Computed values

Formula	Space group	Case	Functional	Remark	Result
P_In near the Al2O3/In-terminated InP(001) interface	-	depth 3.0 Å into InP from interface 1 (top cation-terminated InP(001)/Al2O3 interface), bonded to 4 P	HISS	one site in one model; includes a wider rearrangement of the stack; not converged with the cell's size; the same calculation in HSE06 missed its lab check	effective U for charge state +1 -0.83 eV
cubic Pt	Fm-3m, cubic	Rh substituting for Pt at the (111) coherent twin boundary	r²SCAN	-	μ(Rh) at the nearest site to the fault plane 0.76 Bohr magnetons; local magnetic moment on Rh in the bulk-like region away from the fault 0.69 Bohr magnetons
Ge–Ge oxidation in Ge(GeH3)2(OH)–GeH3 (Ge cluster model) by ClO⁻(aq)	-	+3 explicit H2O, 1 M etchant, 1-step oxidation	PBE0-D3(BJ)/SMD//B3LYP-D4	this method missed its lab check	complexation free energy at 25 °C (reactant complex minus separated reactants) 19.3 kJ/mol; Gibbs energy of the transition state relative to the separated reactants (2 Ge-O bonds form, Ge-Ge breaks and O-Cl breaks, 25 °C) 81.4 kJ/mol; ΔG of the product complex vs. separated reactants (25 °C) -313.4 kJ/mol
second transition state in the aqueous oxidation of the Si-Si bond of Si(SiH3)2F-SiH3 (a cluster model of silicon) by H2O2 with HF	-	3 further explicit waters, etchant at 1 mol/L, its parts already together, multistep oxidation; at this point: Si-O forms, Si-Si breaks, O-O breaks and 3 H transfers	B3LYP-D4/C-PCM	-	Si–Si(leaving group) distance 2.420 angstrom; magnitude of the imaginary wavenumber 456 cm⁻¹
fifth transition state in the aqueous cleavage of the Hf-O bond of Hf(OH)3-OHf(OH)3 (a cluster model of HfO2) by H3PO4	-	2 further explicit waters, etchant at 1 mol/L, a path on which the metal first binds the new group; at this point: Hf-O breaks	B3LYP-D4/C-PCM	-	internuclear distance of the scissile Hf–O bond to the leaving group 3.235 angstrom; magnitude of the imaginary wavenumber 94 cm⁻¹
tetragonal HfSiO4	I41/amd, tetragonal	titanium–vacancy defect pair (TiHf–VO), most stable geometry for each charge state	HSE	not checked against measurements	algebraically smallest eigenvalue of P_ij, the elastic dipole tensor, in the +2 charge state with E_F at the valence-band edge (positive if the crystal expands) -14.7 eV; elastic dipole P_mid (intermediate eigenvalue, positive for outward expansion of the crystal), charge +2, E_F = VBM -5.9 eV; largest principal elastic dipole component, q = +2, Fermi level referenced to and set at the VBM (positive sign for lattice dilation) 6.5 eV
a-InGaZnO (In:Ga:Zn = 2:1:2)	-	Ga atom (bonded to 4 O; 3.57 Å from the defect) at an O vacancy with one H 3.5 Å away (charge -1; as H on metal; the missing O was bonded to 1 In, 1 Ga and 1 Zn; the metals nearest to the vacant site are Zn at 1.7 Å, In at 1.9 Å, In at 2.4 Å, Zn at 3.3 Å and In at 3.4 Å)	r²SCAN	not checked against measurements; a learned potential made the glass; it may ionize in a larger cell; metals trap two of the electrons, and in HSE06 such forms are almost never as stable as charge +1; without the cell's charged background, about 0.2 eV higher per unit of positive charge; with the core hole its sign may differ	initial-state Ga 1s binding energy relative to the average for gallium in the defect-free film -0.63 eV; Ga 1s binding energy shift without final-state effects, relative to the same atom in the absence of the defect -0.02 eV
V_O defect in amorphous Ga-Zn oxide, Ga/Zn = 5/1	-	174-atom cell, configuration 5, Fermi energy at the conduction band edge, ½O2 reference	HISS	a learned potential made the glass; not checked against measurements; corrected for the glass's own relaxation	formation plus migration energy for long-range diffusion, from the lowest-energy site, charge state +2 5.75 eV
C-type Y2O3	-	vacancy–hydrogen defect pair (V_{Y}–H_{i}), charge -1, spin 1/2, on the Y site with 6 O at a mean 2.28 Å, about C1 symmetry, nucleus: O with 3 Y at 2.19 to 2.21 Å and 1 H at 2.34 Å, 3.16 Å from the atom with the most spin	r2SCAN on HSE06 geometries	this charge is never the stable one; in a test radical the isotropic part was over 25% off the all-electron value	isotropic ¹⁷O hyperfine constant A_iso -7.62 MHz; electron–nuclear dipolar coupling constant T for ¹⁷O (A∥ = A_iso + 2T) -7.47 MHz
monoclinic ZrO2	P21/c	Be on Zr's site, charge 0, atom: Be with 3 O at 1.54 to 1.61 Å and 1 Zr at 2.79 Å, part of the defect	r²SCAN	metastable, as the same atoms form a lower defect	net Bader charge on Be in the ground state 1.72 e
a regular As-As bond with added S near the interface of Al2O3 on As-terminated In0.5Ga0.5As(001)	-	1.2 Å into the In0.5Ga0.5As from interface 1, the upper As-terminated (001) face of In0.5Ga0.5As against Al2O3	HSE	one site in one model; the passivant doesn't stay bonded at the defect; this method missed its lab check	Fermi-contact term A_iso for As-75, atom of highest spin density, q = +1 18.5 MHz
diffusion of Mg along the boundary of a Σ7 (321)[-111] symmetric tilt bicrystal of fcc Al	-	-	GGA-PBEsol	the same calculation in r2SCAN missed its lab check; may depend on the cell's width	Mg interstitial(cy) migration barrier along [-111] 0.85 eV; Mg interstitial(cy) migration barrier along [1-45] 0.85 eV
cubic Al3Sc	Pm-3m, cubic	randomly distributed Zr_Sc substitutional defects, concentration 23% on the scandium sublattice, 5.8 per 100 sites overall, frozen ions, orientationally averaged	PBEsol + Kubo-Greenwood	the extrapolation to zero broadening is over 20% unsure	residual electrical resistivity 6.3 micro-ohm cm; ratio of residual resistivity ρ_0 to defect content 1.1 μΩ cm per % of sites
short-circuited TiN(111)/Al0.67Sc0.33N(0001)/TiN(111) capacitor with a wurtzite film and Ti-terminated electrodes	-	8 cation planes thick, ordered alloy with zigzag chains of the rarer cation, rock-salt TiN strained to fit the film, single domain, with In in place of all the outermost cations at its top interface, at the bottom electrode	PBEsol on r2SCAN+rVV10 geometries	the same calculation in r2SCAN+rVV10 missed its lab check; the electrode is strained by up to 5.6%; an interface reacted; includes any change in the interface's bonding	n-type SBH difference between polarization states (away from minus toward the electrode) -1.02 eV
the gas-phase protolysis MoH2(EtCp)2 + CH3OH → MoH2(CH3O)(EtCp) + EtCpH	-	EtCpH: 1-ethylcyclopentadiene	ωB97M-V//ωB97X-D3(BJ)	this method missed its lab check on transition metals' reaction enthalpies	ΔH of reaction at 298 K 145.2 kJ/mol; Gibbs free energy change for the reaction at 100 °C and 1 bar 128.2 kJ/mol; Gibbs free energy change for the reaction at 200 °C and 1 bar 124.0 kJ/mol; Gibbs free energy change for the reaction at 300 °C and 1 bar 119.9 kJ/mol; Gibbs free energy change for the reaction at 400 °C and 1 bar 115.9 kJ/mol
hexagonal BN	-	nitrogen-on-boron antisite defect (NB), at the measured lattice, charge +1, spin 1/2, about D3h symmetry, nucleus: B with 3 N at 1.44 to 1.46 Å, 4.35 Å from the atom with the most spin, mean of 3 alike	HSE	in a test radical the isotropic part was over 25% off the all-electron value	¹¹B isotropic HFCC -1.02 MHz; A_dip(¹¹B) (A∥ = A_iso + 2A_dip) 0.33 MHz
bare Cu(111)	-	C atom (in C4CoO4; bonded to O and Co, and to Cu of the surface; one of 6 alike) of reacted Co2(CO)8 (split into 2 × C4CoO4 (on Cu)), coverage 1.14 per nm²	PBEsol ΔSCF on r2SCAN+rVV10 geometries	its lab check passed, but had no case like this; other products may be lower	E_B(C 1s) (E_F = 0, calibrated to one experimental line) 286.13 eV
amorphous In-Ga-Zn oxide (In:Ga:Zn = 2:3:1)	-	O atom (neighbours Ga at 1.83 Å (which has 4 O), In at 2.12 Å (4 O), In at 2.13 Å (4 O); 2.69 Å from the defect) at an O vacancy (charge 0; the missing O was bonded to 3 In; nearest metals In at 1.4 Å, In at 2.1 Å, In at 2.2 Å, Ga at 3.1 Å and Zn at 3.3 Å), 1 eV broadening, energy scale calibrated to ZnO's measured peak	r2SCAN with half a core hole	such values missed their lab check; a learned potential made the glass	onset energy of the oxygen K-edge NEXAFS spectrum at the 0.25 Mb level 531.01 eV; O K-edge XAS intensity-weighted average energy (IWAE, 528–548 eV) 538.51 eV; oxygen K-edge absorption peak energy (1st of 2 peaks) 531.8 eV; energy of the 2nd of 2 peaks in the O K-edge XANES 536.3 eV
a free-standing (100) film of 6 cation layers cut from polar orthorhombic (Pca21) HfO2	-	polar axis c, 1×2 cell, bare, doped with 1 Ca for Hf and 1 O vacancy per 51 Å² cell, dopants in the second cation layer	r2SCAN+rVV10	not checked against measurements; includes a move of the O vacancy to the surface	mean doping-induced bond-vector change in cation layer 1 from the dopant-side face 0.58 angstrom; mean doping-induced bond-vector change in cation layer 2 from the dopant-side face 0.42 angstrom; mean doping-induced bond-vector change in cation layer 3 from the dopant-side face 0.18 angstrom; mean doping-induced bond-vector change in cation layer 4 from the dopant-side face 0.03 angstrom; mean doping-induced bond-vector change in cation layer 5 from the dopant-side face 0.02 angstrom; mean doping-induced bond-vector change in cation layer 6 from the dopant-side face 0.01 angstrom
non-crystalline Na2Si2O5	-	one N2 molecule, at one cell's bottleneck, in a ring of 2 Na, 4 Si and 6 O atoms, centred 2.23 Å from the nearest atom of the undisturbed glass, closest contact N to Na 2.44 Å, at the transition state	r2SCAN+rVV10	a learned potential made the glass	net Bader charge on the molecule -0.08 e; molecular bond length 1.112 angstrom; maximum displacement magnitude among the glass matrix atoms 0.47 angstrom; glass deformation energy E_def 0.59 eV
monoclinic Al7BN8	Cm, monoclinic	niobium dopant on an aluminum site (NbAl), ordered-alloy cell, site 4b, N coordination number 4, mean interatomic distance to these N atoms 1.90 Å	r²SCAN	the spin is unsure	no. of unpaired electrons for defect charge +2 0.0; no. of unpaired electrons for defect charge +1 1; no. of unpaired electrons for defect charge -2 2; Nb site-projected magnetic moment inside the PAW augmentation sphere, defect charge +1 0.62 Bohr magnetons; Nb site-projected magnetic moment inside the PAW augmentation sphere, defect charge -2 1.17 Bohr magnetons
gaseous LuF2	-	name: lutetium difluoride	binary-encounter-Bethe (BEB) theory on G0W0 levels//ωB97X-D3(BJ)	not checked against measurements	σ_ion (total, electron impact, 8 eV) 0.134 Å²; σ_ion (total, electron impact, 10 eV) 0.478 Å²; σ_ion (total, electron impact, 12 eV) 0.767 Å²; σ_ion (total, electron impact, 15 eV) 1.22 Å²; σ_ion (total, electron impact, 20 eV) 2.43 Å²; σ_ion (total, electron impact, 30 eV) 4.14 Å²
a-InGaZnO (In:Ga:Zn = 4:1:1)	-	O atom (bonded to 2 In and 1 Ga; 3.06 Å from the defect) at an O vacancy with one H 3.7 Å away (charge -1; as H on metal; the missing O was bonded to 4 In; the metals nearest to the vacant site are Ga at 1.7 Å, In at 1.7 Å, In at 1.8 Å, In at 3.2 Å and Zn at 3.6 Å)	r²SCAN	such values missed their lab check; a learned potential made the glass; it may ionize in a larger cell; metals trap two of the electrons, and in HSE06 such forms are almost never as stable as charge +1; the sign means little, as η is near 1	nuclear quadrupole coupling constant C_Q of ¹⁷O -3.48 MHz; EFG tensor asymmetry 0.95
the reaction SiH2Cl2* → SiHCl2* + H* on Ni-terminated δ-Ni2Si(100) (axes b < a < c) precovered with 2.9 PF3 per nm²	-	1.05 nm² cell	harmonic transition-state theory on r2SCAN+rVV10//rev-vdW-DF2	the same calculation in rev-vdW-DF2 missed its lab check on clean surfaces' barriers; the layer rearranges into a higher form than its reference, and a lower one may exist	lg(k_rev/s⁻¹) at 300 °C, site-normalised, unit coverages 8.2; log10 of the reactive uptake coefficient at 300 °C, excluding site blocking by the layer 0.0